Computed values

Calculations on hexagonal Ce1 Pt2 Zn3 (space group #191) with DFT (PBEsol) yield a spin polarization near the Fermi level of 50.17 %.
With hybrid DFT (HSE06), we obtain for monoclinic In3 O6 Sn2 Ti1 (space group #12) (C2/m chemical order, 67% hetero-pairs) (remark: doubtful) a spin polarization near the Fermi level of -7.28 %.
With WC, we obtain for cubic F6 K1 Re1 (space group #225) (+3% strain along the [110] axis, no transverse cell relaxation) a spin polarization near the Fermi level of 100 % and a largest atomic spin magnetic moment of 1.378 μ_B.
Calculations on tetragonal Al3 Co1 Rh2 (space group #123) with WC (remark: doubtful: the smearing may have much effect on the result) yield a spin polarization near the Fermi level of 9.06 % and a largest atomic spin magnetic moment of 0.188 μ_B.
Calculations on cubic Cr1 O3 (space group #221) with DFT (PBEsol) (remark: not the ground state) yield a spin polarization near the Fermi level of 48.03 %.
With MGGAC, we obtain for tetragonal Bi1 Er1 Zr1 (space group #129) (P = 6 GPa) a spin polarization near the Fermi level of -67.61 % and a largest atomic spin magnetic moment of 2.634 μ_B.
Calculations on orthorhombic Ba1 S1 Se2 V1 (space group #38) (moments aligned ferromagnetically) with DFT (PBEsol) yield a spin polarization near the Fermi level of 71.71 % and a largest atomic spin magnetic moment of 0.938 μ_B.
Calculations on tetragonal Au2 Cr1 Pd9 (space group #139) (I4/mmm chemical order, 67% hetero-pairs) with mBEEF yield a spin polarization near the Fermi level of 25.51 %.
Calculations on tetragonal Ag2 Cu2 O3 (space group #141) (P = 6 GPa) with DFT (r2SCAN) yield a spin polarization near the Fermi level of 10.24 %.
With DFT (r2SCAN), we obtain for tetragonal Ba2 Co1 Li1 N1 (space group #123) (fixed Ba2CoAgN cell) a spin polarization near the Fermi level of -13.11 %.
Calculations on trigonal S6 Se4 Sn3 V2 (space group #156) (+3% [11-20] uniaxial strain) with DFT (LDA) yield a spin polarization near the Fermi level of 68.65 % and a largest atomic spin magnetic moment of 1.260 μ_B.
With DFT (r2SCAN), we obtain for FePt6Ni (space group P4/mmm) (+1% biaxial strain in the (001) plane) (remark: doubtful) a spin polarization near the Fermi level of -20.32 %.
With DFT (PBEsol), we obtain for Rb2MoWCl12 (space group R-3m) (+4.5% biaxial strain in the (0001) plane) a spin polarization near the Fermi level of 67.82 %, a largest atomic spin magnetic moment of 1.057 μ_B, an E_strain of 4.361 meV atom⁻¹ and an average in-plane stress (σxx + σyy)/2 (tensile > 0) of 0.522 GPa.
Calculations on tetragonal Co1 Ni1 Si2 V2 (space group #115) (under biaxial strain of +0.5% in the (001) plane) with mBEEF (remark: doubtful) yield a spin polarization near the Fermi level of 90.11 %.
Calculations on monoclinic S3 Se5 Sn3 V1 (space group #6) with r²SCAN+rVV10 yield a spin polarization near the Fermi level of 57.29 % and a largest atomic spin magnetic moment of 1.258 μ_B.
Calculations on cubic Cr2 Cu1 S4 (space group #227) (starting from the Fd-3m phase) with SCAN (remark: doubtful: differences from other cells or methods may come from unequal k-meshes, smearings or other settings) yield a spin polarization near the Fermi level of 62.84 %.
With DFT (r2SCAN), we obtain for rhombohedral Co3 Ru1 W2 (space group #166) a spin polarization near the Fermi level of -22.70 %.
With DFT (r2SCAN), we obtain for hexagonal Co2 Ga1 La1 (space group #194) a spin polarization near the Fermi level of -41.60 % and a largest atomic spin magnetic moment of 1.640 μ_B.
With MS0, we obtain for UMn2Ge2 (space group I4/mmm) a spin polarization near the Fermi level of 68.18 % and a largest atomic spin magnetic moment of 2.126 μ_B.
Calculations on hexagonal Ge6 Pt6 Ti1 (space group #191) with WC yield a spin polarization near the Fermi level of 14.50 % and a largest atomic spin magnetic moment of 0.646 μ_B.
Calculations on rhombohedral Co3 Ni3 Ru1 (space group #160) with mTASK yield a spin polarization near the Fermi level of -62.58 % and a largest atomic spin magnetic moment of 2.114 μ_B.
With DFT (r2SCAN), we obtain for cubic ordered RhCoHgAl0.75Ga0.25 (space group #215) (P = 6 GPa) a spin polarization near the Fermi level of -27.83 % and a largest atomic spin magnetic moment of 1.433 μ_B.
Calculations on monoclinic Se4 Ta1 V1 (space group #13) with DFT (r2SCAN) yield a spin polarization near the Fermi level of 82.55 % and a largest atomic spin magnetic moment of 1.940 μ_B.
Calculations on tetragonal Ba2 Mn1 Mo1 O6 (space group #123) with r²SCAN+rVV10 (remark: doubtful) yield a spin polarization near the Fermi level of -36.76 %.